DFT results

r2SCAN run on (01-12)-oriented trigonal Zn2GdLiGe2 surface (P-3m1, no. 164) finished: E_surf = 0.85 J/m^2
r2SCAN run on (0 1 0)-oriented orthorhombic GaTiSi surface (Cmcm, no. 63) finished: E_surf = 1.46 J/m^2
r2SCAN run on (2 0 1)-oriented orthorhombic GaRhY surface (Pnma, no. 62) finished: E_surf = 1.46 J/m^2
r2SCAN run on beta-AgVO3 (Cm), (40-1) surface (remark: may be polar) finished: E_surf = 0.46 J/m^2
r2SCAN run on Hf2GeC (P63/mmc), (10-11) surface finished: E_surf = 2.06 J/m^2
r2SCAN run on Ta3Rh (Pm-3n), (210) surface finished: E_surf = 3.04 J/m^2
r2SCAN run on (1 1 -1)-oriented monoclinic ordered BeGeAs0.5P1.5 surface (C2, no. 5) finished: E_surf = 1.06 J/m^2
r²SCAN+rVV10 run on alpha-Cs2MoO4 (Pnma), (013) surface finished: E_surf = 0.33 J/m^2
r2SCAN run on (3 1 0)-oriented antiperovskite InNi3N surface, nonmagnetic calculation finished: E_surf = 1.39 J/m^2
r2SCAN run on (0 0 1)-oriented tetragonal Ga4Co5Fe surface (P4/mmm, no. 123) finished: E_surf = 2.28 J/m^2
r2SCAN run on (20-21)-oriented hexagonal K3Ta3O12B2 surface (P-62m, no. 189) (remark: perhaps lowered by a distortion) finished: E_surf = 1.44 J/m^2
r2SCAN run on (1 2 1)-oriented orthorhombic AlReSc surface (Imma, no. 74) finished: E_surf = 2.00 J/m^2
r²SCAN+rVV10 run on (20-21)-oriented hexagonal ordered Sc1.5Ga0.5N surface (P6_3/mmc, no. 194) finished: E_surf = 1.71 J/m^2
r2SCAN run on (0 0 1)-oriented tetragonal Al3AgAs2Se2 surface (P-4m2, no. 115) (remark: may be polar) finished: E_surf = 0.99 J/m^2
r2SCAN run on (3 3 2)-oriented tetragonal VSbO4 surface (I4_1md, no. 109) finished: E_surf = 0.73 J/m^2
r²SCAN+rVV10 run on (1 0 1)-oriented tetragonal ordered Mg0.25Hg0.25Cd0.5S surface (I-42m, no. 121) finished: E_surf = 0.72 J/m^2
r2SCAN run on (3 1 0)-oriented CsCl-type CdO surface finished: E_surf = 0.65 J/m^2 [expt.: CdO (Fm-3m): mean surface energy = 0.5 J/m² (rough surface enthalpy from heat of dissolution of powder, heat of solution calorimetry)]
r2SCAN run on (2 0 -1)-oriented monoclinic Co3Ge4 surface (C2/m, no. 12) finished: E_surf = 1.37 J/m^2
r2SCAN run on D022 TiAl3 (I4/mmm), (101) surface finished: E_surf = 1.88 J/m^2
r2SCAN run on Sc3HfSi8 (Pmm2), (102) surface finished: E_surf = 1.43 J/m^2
PBEsol run on YAP (AlYO3), (1 0 0)-oriented surface finished: E_surf = 1.60 J/m^2
r2SCAN run on (0 0 1)-oriented orthorhombic Au3Pd7Mn2 surface (Fmmm, no. 69) finished: E_surf = 1.59 J/m^2
RPBE run on (1 0 2)-oriented orthorhombic ZnPd4Si surface (Pnma, no. 62) finished: E_surf = 1.10 J/m^2
r2SCAN run on Sr12Ga14O33 (I-4), (301) surface finished: E_surf = 0.97 J/m^2
r2SCAN run on (1 1 -3)-oriented monoclinic Pd2Ca2Sb surface (C2/c, no. 15) finished: E_surf = 0.86 J/m^2
r2SCAN run on Fe6Co (R-3m), (02-27) surface finished: E_surf = 2.57 J/m^2
r2SCAN run on (1 3 1)-oriented orthorhombic AlCuNi surface (Cmcm, no. 63), nonmagnetic calculation finished: E_surf = 1.79 J/m^2
r²SCAN+rVV10 run on olivine-type Mg2SiS4 (Pnma), (100) surface finished: E_surf = 0.60 J/m^2
r2SCAN run on (1 1 3)-oriented tetragonal Ni2TbSb2 surface (P4/nmm, no. 129), nonmagnetic calculation finished: E_surf = 0.92 J/m^2
r2SCAN run on (02-21)-oriented alpha-B surface finished: E_surf = 2.34 J/m^2
r²SCAN+rVV10 run on (1 0 5)-oriented tetragonal In4Sb3Se surface (I-42m, no. 121) (remark: perhaps lowered by a distortion) finished: E_surf = 0.50 J/m^2
r2SCAN run on (2 1 1)-oriented A15 Mo3Si surface finished: E_surf = 2.82 J/m^2